Calculated properties

- Si₀.₅Ge₀.₅(100), OH-terminated Si and H-terminated Ge in each dimer, on alternate sides of the row, etch step (*Ge)(*GeH)(*Si)Si(OH) + HF(g) + HF(g) → (*Ge)(*GeH)(*Si)SiF + HF(g) + H2O(g) (HF replacing OH, with a second HF as the proton's relay), starting geometry around one Si atom: bonds of 1.66 Å (Si-O), 2.37 Å (Si-Si), 2.39 and 2.46 Å (Si-Ge), in a cell of 1.22 nm²: r2SCAN+rVV10 (remark: one random arrangement of the alloy) bond distance of the new Si–F bond in the final state 1.61 Å
- 4H-SiC(0001), with one H on each top Si atom, etch step (*C)3Si• + CF4(g) → (*C)3SiF + CF3(g) (the dangling bond taking F from CF4), 0.98 nm² cell: r2SCAN+rVV10 (remark: on the hexagonally stacked one of this polytype's two terraces) bond length d_Si–F in the product for the bond formed in the reaction 1.61 Å
- Si(100)-(2×1), with one Br on each dimer atom, etch step (*Si)2SiBr2 + F(g) → (*Si)SiBr2F + *Si• (F• breaking the Si-Si back bond; once the site has reacted with 1 Br2), 1.18 nm² cell: r2SCAN+rVV10 (remark: includes the strain of a crowded layer; one ligand starts as a bridge to another atom; other bonds change too) bond distance of the new Si–F bond in the final state 1.62 Å